Computed values

formula, space group, theory, remark, energy of mixing from Ti5S4 and Fe5S4 in the I4/m structure [meV/atom]
Ti2Fe3S4, Cm, DFT (LDA), doubtful: it includes the strain energy of another functional's geometry, -28.47